derived from AMSET without the carriers' screening of phonons (r2SCAN's bands fitted to HSE06's, with spin-orbit coupling), and from the phonons' Boltzmann equation (r2SCAN+rVV10) predicts that alpha-arsenic telluride (#12) (temperature: 300) has a p-type zT_max at 300 K using the computed κ$_{lat}$ of 0.39.

derived from AMSET without the carriers' screening of phonons (r2SCAN's bands fitted to HSE06's, with spin-orbit coupling), and from the phonons' Boltzmann equation (r2SCAN+rVV10) predicts that stannite Cu$_2$HgSiTe$_4$ (#121) (temperature: 300) has a p-type zT_max at 300 K using the computed κ$_{lat}$ of 0.15.

derived from AMSET without the carriers' screening of phonons (r2SCAN's bands fitted to HSE06's, with spin-orbit coupling), and from the phonons' Boltzmann equation (r2SCAN) gives Mg3HgAs16 (C2) (temperature: 300) a p-type zT_max at 300 K using the computed κ$_{lat}$ of 0.23.

derived from AMSET without the carriers' screening of phonons (r2SCAN's bands fitted to HSE06's, with spin-orbit coupling), and from the phonons' Boltzmann equation (r2SCAN) predicts that Ag$_2$CdSnSe$_4$ (#7) has a p-type zT_max at 300 K using the computed κ$_{lat}$ of 0.26.

derived from AMSET without the carriers' screening of phonons (r2SCAN's bands fitted to HSE06's, with spin-orbit coupling), and from the phonons' Boltzmann equation (r2SCAN) predicts that SrGe2As2 (P42mc) (temperature: 300, bands: hse06, carriers: holes, doping: 19) has a p-type zT_max at 300 K using the computed κ$_{lat}$ of 0.09.